First-principles data

crystal, system, theory, remark, result
"freestanding ZrO2 membrane with (100) faces and 6 cation layers, derived from the antipolar orthorhombic Pbca polymorph", "Miller indices referred to a 10.1 × 5.3 × 5.1 Å cell, under +3% biaxial strain, clean surfaces", HSE06 on r2SCAN+rVV10 geometries, not checked against measurements; it may have no barrier to the lower form; only metastable; the k-mesh can miss a band edge, "χ (bulk CBM, two-surface average) 3.46 eV"
a free-standing (101) film of 4 cation layers cut from polar orthorhombic (Pca21) HfO2, "polar axis c, 1×2 cell, with 1 × (O²⁻ added on the positive face and O²⁻ taken off on the negative face) per 73 Å² cell", HSE06 on r2SCAN+rVV10 geometries, not checked against measurements; it may have no barrier to the lower form; only metastable; the k-mesh can miss a band edge, "χ (bulk CBM, P⁺ surface) 1.67 eV; electron affinity χ of the negatively poled surface, referenced to the bulk conduction band minimum 1.70 eV"